Simulation summary

With r²SCAN ΔSCF on r²SCAN+rVV10 geometries, we obtain for a Cl atom (bonded to Al, and to Mg of the surface) of intact adsorbed AlMe2Cl on bare, unpassivated (100) MgO (coverage 0.71 per nm²) (remark: its lab check passed, but had no case like this) an E_B(Cl 2p3/2) (adsorbate-free surface E_vac = 0, calibrated to one experimental line) of 203.35 eV.

With r²SCAN ΔSCF on r²SCAN+rVV10 geometries, we obtain for a Cl atom (bonded to 3 W of the surface; one of 3 alike) of reacted MoCl5 (split into Cl2Mo (on W) and 3 × Cl (on W)) on clean (110) surface of tungsten (coverage 0.88 per nm²) (remark: its lab check passed, but had no case like this; other products may be lower) a BE(Cl 2p3/2) relative to the Fermi edge with single-line experimental calibration of 199.45 eV.

With PBEsol ΔSCF on r²SCAN+rVV10 geometries, we obtain for a Cl atom (bonded to Si, and to Al of the surface; one of 2 alike) of intact adsorbed SiH2Cl2 on clean (0001) face of Al2O3 in the alpha phase (coverage 0.73 per nm²) (remark: its lab check passed, but had no case like this; at best metastable, as a reacted form is lower) an E_B(Cl 2p3/2) (adsorbate-free surface E_vac = 0, calibrated to one experimental line) of 206.53 eV.

With PBEsol ΔSCF on r²SCAN+rVV10 geometries, we obtain for a Cl atom (bonded to Si, and to Ru of the surface) of intact adsorbed SiCl2 on (2×2)-O/Ru(0001) (0.25 ML, hcp hollow) (coverage 0.99 per nm²) (remark: its lab check passed, but had no case like this; a bond of the surface opens) a BE(Cl 2p3/2) relative to the Fermi edge with single-line experimental calibration of 198.80 eV.